Simulation summary

formula, space group, theory, net magnetization [μB/atom]
Ni₅PdCu₂ intermetallic, I4/mmm, DFT (LDA), 0.33
HfVS2Se2, C2/m, rev-vdW-DF2, 0.17